{"formula": "AuIn2Li2", "sg": "I41/amd, tetragonal", "xc": "r²SCAN", "resistivity ρ at 300 K [uOhm cm]": 15.8}
{"formula": "BaC6Pt2Sr", "sg": "P6mm, hexagonal", "xc": "r²SCAN", "resistivity ρ at 300 K [uOhm cm]": 6.7}